Calculations on BaZnSi in P63/mmc with r2SCAN+D3(BJ)-ATM yield a DOS within ~0.2 eV of EF of 0.235 states/eV per atom.
With GGA-PBEsol, we obtain for a (1 0 0)-oriented tetragonal YAuCuSi2 surface in I-4m2, no. 119 (6.1 Å film) (remark: doubtful) a DOS within ~0.2 eV of EF of 0.519 states/eV per atom.
Calculations on LaPdSn in P-62m with GGA-PBEsol yield a DOS within ~0.2 eV of EF of 0.310 states/eV per atom.
With GGA-PBEsol, we obtain for a (11-20)-oriented rhombohedral Co2NiAl surface in R3m, no. 160 (3.8 Å film) a DOS within ~0.2 eV of EF of 1.281 states/eV per atom, an electron spin polarization in an energy window around EF of -48.69 % and a largest atomic spin magnetic moment of 1.894 μB.
With r2SCAN+rVV10, we obtain for the (11-20) surface of SrGaSi in P-6m2 (10.4 Å film) a DOS within ~0.2 eV of EF of 0.367 states/eV per atom.
With HSE, we obtain for the (100) surface of AuSn5Sb4 in I4/mmm (6.4 Å film) (remark: doubtful) a DOS within ~0.2 eV of EF of 0.342 states/eV per atom.
Calculations on a (10-11)-oriented trigonal TaNi2P2 surface in P-3m1, no. 164 (13.8 Å film) with HSE yield a DOS within ~0.2 eV of EF of 0.408 states/eV per atom.
With GGA-PBEsol, we obtain for a (10-10)-oriented hexagonal Hf3PtCu2Zn3 surface in P-62m, no. 189 (5.9 Å film) a DOS within ~0.2 eV of EF of 1.242 states/eV per atom.
Calculations on the (10-11) surface of Ca4Ga2Al in R-3m (4.4 Å film) with v2-sregTM yield a DOS within ~0.2 eV of EF of 1.081 states/eV per atom.
Calculations on tetragonal UIr2Ge2 in P4/nmm, no. 129 with DFT-LDA (remark: not the ground state) yield a DOS within ~0.2 eV of EF of 1.810 states/eV per atom, an electron spin polarization in an energy window around EF of 68.60 % and a largest atomic spin magnetic moment of 1.180 μB.
With DFT-LDA, we obtain for a (0 1 0)-oriented orthorhombic WPt2Ge3 surface in Pmc21, no. 26 (9.3 Å film) a DOS within ~0.2 eV of EF of 0.692 states/eV per atom.
With r²SCAN, we obtain for a (10-10)-oriented hexagonal Y3Ni2CuAl3 surface in P-62m, no. 189 (12.1 Å film) a DOS within ~0.2 eV of EF of 0.725 states/eV per atom.